Simulation summary

r2SCAN+rVV10 run on Sr/Hf co-substituted wurtzite GaN with cation-site fractions of 8.33% Sr and 8.33% Hf, stress-free, one quasi-random Ga40Sr4Hf4N48 cell (remark: not checked against measurements) finished: kt2 (electromechanical coupling) = 2.5 %
HSE06 run on wurtzite ZnS with Ca on 33.3% of the cation sites, stress-free, one quasi-random Zn32Ca16S48 cell (remark: not checked against measurements) finished: kt2 (electromechanical coupling) = 17.8 %